1. Ni impurity at the Ru(0001)/Ti(0001) CSL interface, most stable site, 1 solute atom per 1.01 nm² of interface area, commensurate at 16:13 surface cells, rotation 13.9°, ε(Ti) = 2.2% and 2.2%: DFT-r2SCAN (remark: an idealized interface, with no sites tried inside the Ti) d_min(Ni-Ti) at the Ni solute 2.27 angstrom, d_min(Ni-Ru) at the Ni solute 2.49 angstrom, local magnetic moment of the Ni solute from Hirshfeld analysis 0.00 μ_B, Voronoi volume VV of solute Ni 12.7 Å3